Q: What does LAK on r²SCAN geometries give for a metal with a share of the trapped electrons at an O vacancy (charge 0) in amorphous InGaZnO4 (remark: such values missed their lab check; a learned potential made the glass; some sites may ionize in a larger cell; some sites include a lasting rearrangement of the glass)?
A: The size of the quadrupole coupling C_Q of ⁶⁷Zn (mean over the 3 sites where it's bonded to 4 O) is 12.5 MHz, the gallium-71 quadrupolar coupling magnitude C_Q averaged across 38 sites where the atom is gallium is 19.4 MHz, the lowest absolute value of e²qQ/h (C_Q) for ⁷¹Ga among 38 such sites occupied by gallium is 7.6 MHz, the largest absolute ⁷¹Ga NQCC (C_Q) across 38 sites where that atom is Ga is 32.5 MHz, the 1σ spread in the absolute ⁷¹Ga quadrupole coupling constant C_Q across 38 sites where the atom is Ga is 6.6 MHz and the size of the quadrupole coupling C_Q of ⁷¹Ga (mean over the 30 sites where it's bonded to 3 O) is 19.1 MHz.